First-principles data

r²SCAN+D4 predicts that a (101)-oriented surface of Cu$_2$BeI$_4$ in I$\bar{4}$2m (10.5 Å film) has a computed band gap of 3.16 eV.
TASK predicts that a (110)-oriented surface of CaLi$_2$I$_4$ in C2/m (4.3 Å film) has an ionization energy of 6.80 eV.
PET-OMAD-S (machine-learned potential) gives a neutral C vacancy (V$_{\mathrm{C}}$) (site 3 of 3) in Ti$_2$Hf$_3$C$_5$ in Immm (30-atom cell, from the pure elements) a defect formation energy of 0.58 eV.
r²SCAN+SOC predicts that the (100) surface of Hg2Zn3Se5 in Imm2 (4.1 Å film) (remark: doubtful: it includes the strain energy of another functional's geometry) has a surface energy of 0.25 J/m2.
HSE06 gives a nanosheet of SnPb$_5$Se$_6$ in Amm2 (2 layers) a computed smallest direct gap of 1.444 eV.
HISS gives Pd replacing Ag (Pd$_{\mathrm{Ag}}$) in chalcopyrite GaAgSe$_2$ (1 in 10) a computed widest gap near the Fermi level of 1.891 eV, a computed gap between filled and empty levels of 1.891 eV, a net spin moment of the cell of 1 μB and a largest spin moment on one atom of 0.718 μB. As measured, undoped GaAgSe2 (I-42d) has a band gap of 1.83 eV.
LDA gives AgBr3Mn in No. 12 a largest spin moment on one atom of 4.755 μB.
PBEsol gives a (001) surface slab of HfSi (about 8 Å thick, with Zr for the outermost Hf) a work function of 3.91 eV.
r2SCAN gives Al$_3$AuY$_3$Ge$_2$ in P31m a density of states within about 0.4 eV of the Fermi level of 0.413 states/eV per atom.
TASK predicts that neutral antisite Zr on the Hf sublattice (Zr$_{\mathrm{Hf}}$) (site 3 of 3) in ZrHf$_3$O$_8$ in Pm (48-atom cell) has a computed widest gap near the Fermi level of 4.405 eV and a computed gap between filled and empty levels of 4.405 eV.
TM predicts that a (110)-oriented surface of SnCuScS$_3$ in Cmc2$_1$ (3.6 Å film) has an ionization energy of 5.04 eV.
PBEsol predicts that CaTaIr in P4/nmm has an energy of formation of -0.37 eV/atom.
LDA predicts that MgSrBa$_2$ in P4/mmm (remark: doubtful: it includes the strain energy of another functional's geometry) has an energy of formation of 0.01 eV/atom.
LDA gives Pb substituting for In in Pd4In3 in R-3 (1 in 12) a density of states within about 0.4 eV of the Fermi level of 0.357 states/eV per atom.
M08-HX gives neutral antisite Te on the At sublattice (Te$_{\mathrm{At}}$) (5-fold site) in Rb$_2$TeAt$_6$ in I4/m (36-atom cell) (remark: doubtful) a computed widest gap near the Fermi level of 3.092 eV.
EAM (force field) predicts that Al$_5$CuNi$_2$ in R3m (remark: doubtful: it relaxed to a cell whose proportions differ from the given one's by over 8%) has a volume of 14.8 Å³/atom.
GAM predicts that a neutral H interstitial in RbCrCl3 in C2/c (40-atom cell) (remark: not the ground state) has a net spin moment of the cell of 31 μB and a largest spin moment on one atom of 3.792 μB.
vdW-DF-C09 gives RuNiSi in Pnma an energy of formation of -0.54 eV/atom.
vdW-DF3-opt2 gives Ga$_2$Ag$_2$ZrMg$_2$ in C2/m a density of states within about 0.4 eV of the Fermi level of 0.454 states/eV per atom.
r2SCAN gives a neutral H interstitial in Pb4Se3Te in I4/mmm (40-atom cell, from the pure elements) (remark: doubtful) a defect formation energy of 1.11 eV.
r²SCAN+SOC gives a (110)-oriented surface of AlCuPtTi in F$\bar{4}$3m (8.6 Å film) a work function of 4.42 eV.
r2SCAN gives a (10$\bar{1}$1)-oriented surface of Mn$_2$Te$_3$ in P6$_3$/mcm (6.1 Å film) a net moment of 1.37 μB/atom.
HISS predicts that CsKHf2Te4 in Pm has a computed band gap of 0.00 eV.
HSE06 gives N replacing O (N$_{\mathrm{O}}$) in IrCaO$_3$ in P6$_3$22 (1 in 18) a density of states within about 0.4 eV of the Fermi level of 0.248 states/eV per atom.
SOGGA gives Nb replacing Sc (Nb$_{\mathrm{Sc}}$) in rock salt ScS (1 in 16) a density of states within about 0.4 eV of the Fermi level of 0.542 states/eV per atom.
SevenNet-0 (machine-learned potential) gives ZrCu$_3$LiSe$_4$ in P$\bar{4}$3m a bulk modulus of 44 GPa.
PBEsol predicts that Ge replacing Si (Ge$_{\mathrm{Si}}$) in Zn$_2$SiO$_4$-V (1 in 4) has a computed widest gap near the Fermi level of 1.871 eV and a computed gap between filled and empty levels of 1.871 eV. Measurements on undoped Zn2SiO4 (willemite, R-3) find a band gap of 5.4 eV.
PET-OMat-S (machine-learned potential) predicts that RbHgBr3 in C2/m has a shear modulus (Hill average) of 3.08 GPa, a Young's modulus (Hill average) of 8.07 GPa, a Poisson's ratio (Hill average) of 0.309, a longitudinal speed of sound in a polycrystal of 1.609 km/s, a transverse speed of sound in a polycrystal of 0.847 km/s and an elastic Debye temperature of 81.99 K.
r2SCAN gives AlIrMnNb in F$\bar{4}$3m a Poisson's ratio (Hill average) of 0.273, a longitudinal speed of sound in a polycrystal of 6.188 km/s, a transverse speed of sound in a polycrystal of 3.457 km/s and an elastic Debye temperature of 474.3 K.
PBEsol predicts that a (110)-oriented surface of Ge$_3$Si in I$\bar{4}$2d (15.9 Å film, hydrogen-capped) has an ionization energy of 4.30 eV.
PBEsol gives AlGa$_3$InSb$_5$ in P1 a lattice constant a of 4.387 Å, a lattice constant b of 6.198 Å and a lattice constant c of 11.60 Å.
PBEsol gives S replacing Se (S$_{\mathrm{Se}}$) (next to 4 In) in In$_4$MnCaSe$_8$ in R3m (1 in 16) a density of states within about 0.4 eV of the Fermi level of 0.185 states/eV per atom, a spin polarisation near the Fermi level of 42.47 %, a net spin moment of the cell of 9.473 μB and a largest spin moment on one atom of 4.150 μB.